Au$_2$Cr$_3$Hf$_4$Si$_3$O$_{24}$ (P1)
functional: HSE06 hybrid DFT
calculated E$_g$^dir: 1.54 eV

CuNi$_3$O$_4$ (I4/mcm)
functional: r2SCANh
calculated E$_g$^dir: 2.10 eV
volumetric mass density: 6.91 g cm⁻³
E$_{compound}$ − E$_{competing}$ phases: 33 meV atom⁻¹

Ag2HgSnTe4 (I-4)
functional: r2SCAN+rVV10
calculated E$_g$^dir: 0.07 eV

LiBe5NOF12 (P1)
functional: HSE06 hybrid DFT
calculated E$_g$^dir: 4.68 eV

SnIF (Pmn2$_1$)
functional: r2SCAN meta-GGA
calculated E$_g$^dir: 2.51 eV

CdTe (Pa-3)
functional: HSE06 hybrid DFT
calculated E$_g$^dir: 0.87 eV
experiment: CdTe (zincblende, F-43m): band gap = 1.56 eV (300 K)

Y2SnS4 (R-3m)
functional: HSE06 hybrid DFT
calculated E$_g$^dir: 2.01 eV
calculated band gap with SOC: 1.96 eV

PtSiS (P2$_1$3)
functional: HSE06 hybrid DFT
calculated E$_g$^dir: 2.23 eV
calculated band gap with SOC: 1.98 eV

ordered Ga$_{1.5}$Al$_{1.5}$O$_4$ (Cm)
functional: HSE06 hybrid DFT
calculated E$_g$^dir: 4.75 eV

SrBe$_2$Si$_2$O$_7$ (Pmn2$_1$)
functional: HSE06 hybrid DFT
calculated E$_g$^dir: 7.73 eV

BeHgSi2As4 (I-4)
functional: HSEsol
calculated E$_g$^dir: 1.81 eV
calculated band gap with SOC: 1.48 eV
volumetric mass density: 5.64 g cm⁻³
E$_{compound}$ − E$_{competing}$ phases: 34 meV atom⁻¹

Ge6W8Mo3As6Te5Se2S15 (P3)
functional: HSE06 hybrid DFT
calculated E$_g$^dir: 0.82 eV

Sr$_4$SnTe$_5$ (C2/m)
functional: HSE06 hybrid DFT
calculated E$_g$^dir: 2.67 eV
calculated band gap with SOC: 2.32 eV

RbLiMg$_7$Te$_6$Se$_2$ (P3m1)
functional: HSEsol
calculated E$_g$^dir: 3.26 eV
calculated band gap with SOC: 3.03 eV
volumetric mass density: 3.06 g cm⁻³
E$_{compound}$ − E$_{competing}$ phases: 73 meV atom⁻¹

ZrSnTe3 (R-3)
functional: HSE06 hybrid DFT
calculated E$_g$^dir: 0.83 eV
volumetric mass density: 5.79 g cm⁻³
E$_{compound}$ − E$_{competing}$ phases: 115 meV atom⁻¹

CsNdSb$_4$O$_{12}$ (P-31m)
functional: HSE06 hybrid DFT
remark: 4f levels left out
calculated E$_g$^dir: 4.94 eV
calculated band gap with SOC: 4.83 eV

WTe$_2$ (R3m)
functional: HSE06+D3
calculated E$_g$^dir: 1.75 eV
calculated band gap with SOC: 0.83 eV
volumetric mass density: 10.46 g cm⁻³
E$_{compound}$ − E$_{competing}$ phases: 15 meV atom⁻¹
experiment: WTe2 (1T', 6-layer polytype): band gap = 0.06 eV (quantum spin Hall monolayer on bilayer graphene/6H-SiC, ARPES); WTe2 (Pmn21): density = 9.43 g/cm³

SrLa$_2$C$_6$ (P2$_1$)
functional: HSE06 hybrid DFT
calculated E$_g$^dir: 1.80 eV

NaAl$_2$GeAs (P3m1)
functional: HSE06 hybrid DFT
calculated E$_g$^dir: 0.83 eV

Y$_3$SbO$_3$ (Pnma)
functional: HSE06 hybrid DFT
calculated E$_g$^dir: 1.34 eV

Zn8Si18O41(BO3)2 (P1)
functional: HSE06 hybrid DFT
calculated E$_g$^dir: 5.59 eV

CuGe2P3 (Cc)
functional: HSE06 hybrid DFT
calculated E$_g$^dir: 1.09 eV
experiment: CuGe2P3 (E1, F-43m): optical gap = 0.9 eV (powder, 300 K, diffuse reflection)

ordered Hg$_{0.5}$Zn$_{0.5}$SnP$_2$ (I-42m)
functional: HSE06 hybrid DFT
calculated E$_g$^dir: 0.82 eV

RuPo$_2$ (Pa-3)
functional: HSE06 hybrid DFT
calculated E$_g$^dir: 0.88 eV

Li$_2$ZnIn$_4$Se$_4$S$_2$ (P-3m1)
functional: HSE06 hybrid DFT
calculated E$_g$^dir: 1.62 eV
calculated band gap with SOC: 1.59 eV

In6ReO12 (R-3)
functional: HSE06 hybrid DFT
calculated E$_g$^dir: 1.31 eV

GaSiSe (R-3m)
functional: HSE06 hybrid DFT
calculated E$_g$^dir: 1.57 eV

AlNOF4 (Pbcm)
functional: HSE06 hybrid DFT
calculated E$_g$^dir: 4.82 eV

ordered In$_2$Al$_2$Sn$_{0.5}$Si$_{0.5}$Te$_4$ (P-4)
functional: HSE06 hybrid DFT
calculated E$_g$^dir: 1.78 eV

TiWO$_5$ (P4/nmm)
functional: HSE06 hybrid DFT
calculated E$_g$^dir: 3.39 eV
calculated band gap with SOC: 3.31 eV
volumetric mass density: 5.31 g cm⁻³
E$_{compound}$ − E$_{competing}$ phases: 53 meV atom⁻¹

Si$_2$S (P6$_3$/mmc)
functional: HSE06+D3
calculated E$_g$^dir: 0.08 eV
volumetric mass density: 2.29 g cm⁻³
E$_{compound}$ − E$_{competing}$ phases: 444 meV atom⁻¹

CoBiSb$_2$ (Immm)
functional: HSE06 hybrid DFT
calculated E$_g$^dir: 0.24 eV